Simulation summary

formula  space group  functional  result
Ba3SrRu2O9 (barium strontium ruthenium oxide)  P-3m1, No. 164  DFT-r2SCAN  mean spins with what they induce (Ru) 2.74 μB
Ti2I3Br3  P-62m, No. 189  r2SCAN+U+rVV10  mean spins with what they induce (Ti) 1 μB